DFT results

DFT-r2SCAN run on Li2 O1 (space group Pn-3m) finished: calculated min. direct gap = 3.714 eV
DFT-r2SCAN run on C3 Nb1 Ta2 (space group P-6m2), uniaxial strain ε = -2% along [0001] (remark: doubtful: the k-mesh, or the interpolation on it, may be too coarse) finished: strain energy per atom = 9.503 meV atom⁻¹, uniaxial stress σ (positive in tension) = -12.96 GPa